{"compound": "orthorhombic Mg₅Y₃", "space_group": "Cmmm, #65", "system": "zinc incorporated on the magnesium sublattice (site 3 of 3), 1 in 20", "method": "DFT (r2SCAN)", "energy of substitution [eV]": -0.4}